Calculated properties

Formula & Case & Method & Remark & Result \\
\hline
amorphous oxide of In and Ga in the atomic ratio 1:5 & Ga atom (bonded to 5 O; 2.52 Å from the defect) at interstitial H (charge +1; as a hydroxyl; nearest metals Ga at 2.4 Å, Ga at 2.5 Å, Ga at 2.9 Å, In at 3.0 Å and Ga at 3.1 Å) & LAK on r²SCAN geometries & such values missed their lab check; a learned potential made the glass; includes a lasting rearrangement of the glass & quadrupole coupling C_Q of ⁷¹Ga 22.2 MHz \\
a-InGaZnO (In:Ga:Zn = 5:1:3) & Ga atom (bonded to 4 O; 3.53 Å from the defect) at interstitial H (charge +1; as a hydroxyl; nearest metals Zn at 2.6 Å, In at 2.6 Å, In at 2.7 Å, In at 2.7 Å and In at 2.8 Å) & HSE06 on r²SCAN geometries & such values missed their lab check; a learned potential made the glass & quadrupole coupling C_Q of ⁷¹Ga 7.6 MHz \\
amorphous oxide of Ga and Zn in the atomic ratio 5:1 & Ga atom (bonded to 5 O at 1.84 to 2.34 Å), no defects, quench #8 & r²SCAN with semicore states & such values missed their lab check; a learned potential made the glass; the sign means little, as η is near 1 & quadrupole coupling C_Q of ⁷¹Ga 11.6 MHz \\
a-InGaZnO (In:Ga:Zn = 1:4:1) & Ga atom (bonded to 4 O; 2.55 Å from the defect) at interstitial H (charge -1; as a hydroxyl; nearest metals Ga at 2.5 Å, Ga at 2.5 Å, Ga at 2.7 Å, Ga at 2.9 Å and Zn at 2.9 Å) & r2SCAN meta-GGA & such values missed their lab check; a learned potential made the glass; metals trap two of the electrons, and in HSE06 such forms are almost never as stable as charge +1; includes a lasting rearrangement of the glass & quadrupole coupling C_Q of ⁷¹Ga 18.8 MHz; field-gradient asymmetry η 0.59 \\
a-InGaZnO (In:Ga:Zn = 4:1:1) & Ga atom (bonded to 4 O; 3.14 Å from the defect) at interstitial H (charge -1; as H on metal; nearest metals Ga at 1.6 Å, Zn at 1.8 Å, In at 2.5 Å, Zn at 2.7 Å and Ga at 3.1 Å) & LAK on r²SCAN geometries & such values missed their lab check; a learned potential made the glass; usually not the lowest form at this charge; includes a lasting rearrangement of the glass; the sign means little, as η is near 1 & quadrupole coupling C_Q of ⁷¹Ga 12.0 MHz \\
amorphous oxide of In and Ga in the atomic ratio 1:1 & Ga atom (with a share of the trapped electrons; neighbours O at 1.83, 1.85 and 1.85 Å; nearest metal In at 2.79 Å; 1.63 Å from the defect) at an O vacancy with one H 4.3 Å away (charge -1; as H on metal; the missing O was bonded to 1 In and 2 Ga; the metals nearest to the vacant site are Ga at 1.6 Å, Ga at 1.7 Å, In at 1.8 Å, Ga at 2.7 Å and Ga at 4.2 Å) & r2SCAN meta-GGA & such values missed their lab check; a learned potential made the glass; metals trap two of the electrons, and in HSE06 such forms are almost never as stable as charge +1; the sign means little, as η is near 1 & quadrupole coupling C_Q of ⁷¹Ga 12.2 MHz; field-gradient asymmetry η 0.87 \\
a-InGaZnO (In:Ga:Zn = 2:3:1) & Ga atom (neighbours O at 1.83, 1.85 and 1.96 Å; H at 1.59 Å; nearest metal Ga at 2.86 Å; 1.59 Å from the defect) at an O vacancy holding two H (charge +2; as one H on metal and a hydroxyl; the missing O was bonded to 1 In and 2 Ga; nearest metals Ga at 1.8 Å, In at 2.2 Å, Ga at 2.5 Å, Ga at 3.4 Å and Ga at 3.8 Å) & HSE06 on r²SCAN geometries & such values missed their lab check; a learned potential made the glass; the sign means little, as η is near 1 & quadrupole coupling C_Q of ⁷¹Ga -24.6 MHz; field-gradient asymmetry η 0.98 \\
amorphous oxide of Ga and Zn in the atomic ratio 1:1 & Ga atom (neighbours O at 1.85, 1.88, 1.92 and 2.19 Å; H at 1.61 Å; nearest metal Ga at 2.86 Å; 1.61 Å from the defect) at an O vacancy holding two H (charge 0; as two H on metals; the missing O was bonded to 2 Ga and 1 Zn; nearest metals Ga at 1.8 Å, Ga at 1.9 Å, Zn at 2.4 Å, Zn at 2.6 Å and Ga at 3.4 Å) & HSE06 on r²SCAN geometries & such values missed their lab check; a learned potential made the glass; includes a lasting rearrangement of the glass & quadrupole coupling C_Q of ⁷¹Ga -17.6 MHz; field-gradient asymmetry η 0.40 \\
a-InGaZnO (In:Ga:Zn = 1:2:1) & Ga atom (bonded to 4 O; 3.33 Å from the defect) at interstitial H (charge -1; as a hydroxyl; nearest metals Zn at 2.3 Å, Ga at 2.6 Å, In at 2.7 Å, In at 2.7 Å and In at 2.8 Å) & HSE06 on r²SCAN geometries & such values missed their lab check; a learned potential made the glass; metals trap two of the electrons, and in HSE06 such forms are almost never as stable as charge +1; includes a lasting rearrangement of the glass; the sign means little, as η is near 1 & quadrupole coupling C_Q of ⁷¹Ga 17.0 MHz \\
a-InGaZnO (In:Ga:Zn = 3:2:1) & Ga atom (neighbours O at 1.85, 1.87, 1.99 and 2.26 Å; H at 1.57 Å; nearest metal Ga at 3.12 Å; 1.57 Å from the defect) at an O vacancy holding one H (charge -1; as H on metal; the missing O was bonded to 1 In, 2 Ga and 1 Zn; nearest metals Ga at 1.8 Å, Ga at 2.2 Å, In at 2.5 Å, Ga at 3.0 Å and Zn at 3.2 Å) & HSE06 on r²SCAN geometries & such values missed their lab check; a learned potential made the glass; it may ionize in a larger cell; metals trap two of the electrons, and in HSE06 such forms are almost never as stable as charge +1; includes a lasting rearrangement of the glass & quadrupole coupling C_Q of ⁷¹Ga 22.6 MHz; field-gradient asymmetry η 0.81 \\
amorphous In-Ga-Zn oxide (In:Ga:Zn = 3:1:1) & Ga atom (bonded to 4 O at 1.83 to 1.97 Å), defect-free, quenched sample 5 & LAK on r²SCAN geometries & such values missed their lab check; a learned potential made the glass & quadrupole coupling C_Q of ⁷¹Ga 23.4 MHz \\
amorphous oxide of In and Ga in the atomic ratio 1:2 & Ga atom (bonded to 5 O at 1.91 to 2.03 Å), no defects, quench #3 & r²SCAN with semicore states & such values missed their lab check; a learned potential made the glass & quadrupole coupling C_Q of ⁷¹Ga 16.7 MHz \\